| Formula | Case | Functional | Remark | one third of the trace of the optical dielectric tensor |
|---|---|---|---|---|
| polar orthorhombic (Pca21) Hf0.5Zr0.5O2 with Ca on 3.12% of the cation sites and compensating vacancies on 1.56% of the O sites | stress-free, one quasi-random Zr16Hf15CaO63 cell | HSE06 hybrid DFT | not checked against measurements | 4.49 |
| tetragonal (P42/nmc) Hf0.5Zr0.5O2 with N on 3.12% of the anion sites and compensating vacancies on 1.56% of the O sites | stress-free, one quasi-random Hf16Zr16O61N2 cell | DFT (PBEsol) | not checked against measurements | 5.48 |
| t-phase HfO$_{2}$ (space group P42/nmc) | at the equilibrium lattice parameters | DFT (PBEsol) | not checked against measurements | 5.18 |
| polar Pca2₁ Hf$_{0.75}$Zr$_{0.25}$O$_{2}$ containing Ba on 3.12% of cation sites together with compensating O-site vacancies on 1.56% of O sites | relaxed lattice parameters and positions (zero stress), one Hf$_{23}$Zr$_{8}$BaO$_{63}$ SQS, no configurational averaging | DFT-LDA | not checked against measurements | 5.23 |
| monoclinic (P21/c) HfO2 with Sc on 3.12% of the cation sites and Nb on 3.12% of the cation sites | stress-free, one quasi-random Hf30ScNbO64 cell | DFT (PBEsol) | not checked against measurements | 5.02 |
| monoclinic (P21/c) HfO2 with Si on 6.25% of the cation sites | stress-free, one quasi-random Hf30Si2O64 cell | HSE06 hybrid DFT | not checked against measurements | 4.19 |
| t-phase ZrO$_{2}$ (space group P42/nmc) | polar-phase (011) in-plane lattice, ε$_{∥}$ = +3%, this phase in its lowest-energy epitaxial orientation | r2SCAN+rVV10 | not checked against measurements; the tetragonal cell is distorted, and is tetragonal only on average | 4.99 |
| La-substituted m-phase HfO$_{2}$ (P21/c) with a La cation fraction of 6.25% and a compensating O-vacancy fraction of 1.56% | relaxed lattice parameters and positions (zero stress), one Hf$_{30}$La$_{2}$O$_{63}$ SQS, no configurational averaging | HSE06 hybrid DFT | not checked against measurements | 4.25 |
| o-HfO$_{2}$:Zr (Pca2₁, 75% of cations) with the dopants filling successive neighbouring cation planes stacked along [100] | unstrained Zr$_{24}$Hf$_{8}$O$_{64}$ supercell | DFT (PBEsol) | not checked against measurements | 5.43 |
| monoclinic (P21/c) HfO2 with Y on 3.12% of the cation sites and Nb on 3.12% of the cation sites | stress-free, one quasi-random Hf30YNbO64 cell | r2SCAN+rVV10 | not checked against measurements | 4.63 |
| P42/nmc tetragonal HfO$_{2}$, Be on 3.12% of cation sites, compensating O vacancies on 1.56% of O sites | epitaxially strained to the (111) plane of the polar phase at +2% biaxial strain, in its own lowest-energy orientation, single Hf$_{31}$BeO$_{63}$ SQS | r2SCAN meta-GGA | not checked against measurements; the tetragonal cell is distorted, and is tetragonal only on average | 4.61 |
| tetragonal ZrO$_{2}$:Ge,Ti (P42/nmc, 3.12% Ge and 3.12% Ti relative to all cations) | relaxed lattice parameters and positions (zero stress), one Zr$_{30}$GeTiO$_{64}$ SQS, no configurational averaging | HSE06 hybrid DFT | not checked against measurements; the cell is held, and may deform if free | 4.72 |
| Pca2₁ Hf$_{0.5}$Zr$_{0.5}$O$_{2}$ with Ge on 3.12% and Ti on 3.12% of the cation sites | relaxed lattice parameters and positions (zero stress), one Hf$_{15}$Zr$_{15}$GeTiO$_{64}$ SQS, no configurational averaging | r2SCAN meta-GGA | not checked against measurements | 4.90 |
| 6.25 cat.% Ge-doped tetragonal ZrO$_{2}$ (P42/nmc), dopants filling adjacent cation planes in turn normal to the polar-phase c axis | unstrained Zr$_{30}$Ge$_{2}$O$_{64}$ supercell | DFT-LDA | not checked against measurements | 5.53 |
| polar Pca2₁ Hf$_{0.5}$Zr$_{0.5}$O$_{2}$ containing Cd on 3.12% of cation sites together with compensating O-site vacancies on 1.56% of O sites | relaxed lattice parameters and positions (zero stress), one Zr$_{16}$Hf$_{15}$CdO$_{63}$ SQS, no configurational averaging | r2SCAN meta-GGA | not checked against measurements | 4.85 |
| (Al,Si):HfO$_{2}$, tetragonal P42/nmc, 6.25% Al plus 3.12% Si cation-site substitution with compensating vacancies on 1.56% of O sites | relaxed lattice parameters and positions (zero stress), one Hf$_{29}$Al$_{2}$SiO$_{63}$ SQS, no configurational averaging | r2SCAN meta-GGA | not checked against measurements; the tetragonal cell is distorted, and is tetragonal only on average | 4.54 |
| tetragonal (P42/nmc) ZrO2 with In on 6.25% of the cation sites and compensating vacancies on 1.56% of the O sites | clamped to the polar phase's (111) plane at -2% biaxial strain, in its own lowest orientation, one quasi-random Zr30In2O63 cell | DFT-LDA | not checked against measurements | 5.53 |
| O-deficient t-HfO$_{2}$ (P42/nmc) with 4.69% of O sites vacant and uncompensated | unstrained Hf$_{32}$O$_{61}$ supercell | r2SCAN meta-GGA | not checked against measurements; the tetragonal cell is distorted, and is tetragonal only on average; the cell is held, and may deform if free | 5.24 |
| charge-compensated La/Ge co-doped polar orthorhombic ZrO$_{2}$ (Pca2_1) with La on 12.5% and Ge on 6.25% of cation sites and vacancies on 3.12% of O sites | relaxed lattice parameters and positions (zero stress), one Zr$_{26}$La$_{4}$Ge$_{2}$O$_{62}$ SQS, no configurational averaging | HSE06 hybrid DFT | not checked against measurements; the polar phase is strongly distorted; a more distorted form of the stress-free polar phase is lower | 4.48 |
| monoclinic (P21/c) HfO$_{2}$ with Al on 6.25% and Ti on 3.12% of cation sites and compensating vacancies on 1.56% of O sites | relaxed lattice parameters and positions (zero stress), one Hf$_{29}$Al$_{2}$TiO$_{63}$ SQS, no configurational averaging | DFT (PBEsol) | not checked against measurements | 4.90 |
| Hf$_{0.5}$Zr$_{0.5}$O$_{2}$ (Pca2₁) doped with C at 3.12% of the cation sublattice | relaxed lattice parameters and positions (zero stress), one Zr$_{16}$Hf$_{15}$CO$_{64}$ SQS, no configurational averaging | r2SCAN+rVV10 | not checked against measurements | 4.82 |
| P42/nmc tetragonal Hf$_{0.5}$Zr$_{0.5}$O$_{2}$, Er on 6.25% of cation sites, compensating O vacancies on 1.56% of O sites | epitaxially strained to the (111) plane of the polar phase at -2% biaxial strain, in its own lowest-energy orientation, single Hf$_{15}$Zr$_{15}$Er$_{2}$O$_{63}$ SQS | r2SCAN+rVV10 | not checked against measurements; the tetragonal cell is distorted, and is tetragonal only on average | 4.84 |
| Y-Nb co-doped m-HfO$_{2}$ (P21/c), 6.25 cat% Y and 6.25 cat% Nb | relaxed lattice parameters and positions (zero stress), one Hf$_{28}$Y$_{2}$Nb$_{2}$O$_{64}$ SQS, no configurational averaging | HSE06 hybrid DFT | not checked against measurements | 4.33 |
| In-substituted m-phase HfO$_{2}$ (P21/c) with an In cation fraction of 18.8% and a compensating O-vacancy fraction of 4.69% | relaxed lattice parameters and positions (zero stress), one Hf$_{26}$In$_{6}$O$_{61}$ SQS, no configurational averaging | r2SCAN+rVV10 | not checked against measurements | 4.44 |